HfPtSi in F-43m, (110) face, 4.3 Å film | PW91 | ionization energy 3.8 eV
Al3PAs2 in P3m1, (11-20) surface, 4.0 Å film | PBE0@PBE | ionization energy 6.6 eV
LiNbO3-type MgSiO3, (11-20) face, 4.9 Å film | LDA | ionization energy 6.6 eV
CsCNS, thin film exposing the (100) face, about 8 Å thick, with Te for the outermost S | RPBE+D3 | ionization energy 5.1 eV
MgCd2O3 in P3m1, (11-20) surface, 5.1 Å film | PBEsol | ionization energy 5.5 eV
HfTiO4 in P-421m, (100) face, 4.7 Å film | PBE | ionization energy 7.8 eV
BaSrTiSnO6 in I-4, (100) face, 5.7 Å film | PBEsol | ionization energy 5.1 eV
MgLiBi in F-43m, (110) face, 6.9 Å film | BLYP | ionization energy 2.8 eV
La2FeO2S2 in C2/m, (010) face, 5.8 Å film | PBEsol | ionization energy 2.3 eV
Sc3In2N5 in C2/m, (100) face, 9.3 Å film | PBEsol | ionization energy 3.7 eV
β-Si3N4, (0001) face, 4.4 Å film | HSE06@PBE | ionization energy 6.8 eV
SnMgO2 in P21/m, (010) surface, 3.5 Å film | PBEsol | ionization energy 4.8 eV